With r²SCAN on r²SCAN+rVV10 geometries, we obtain for a free-standing (-111) film of 6 cation layers cut from monoclinic (P21/c) HfO2 (bare, doped with 1 Ce for Hf per 44 Å² cell, dopants in the second cation layer) (remark: the same calculation in r2SCAN+rVV10 missed its lab check) a segregation energy from the film's middle (negative if favorable) of -0.040 eV per Ce.